{"compound": "monoclinic tungsten dioxide", "method": "PBE+U", "W spin moment [Bohr magnetons]": 1.04}
{"compound": "WCl4 (tungsten tetrachloride)", "space_group": "C2/m", "method": "HSE06", "W spin moment [Bohr magnetons]": 0.00}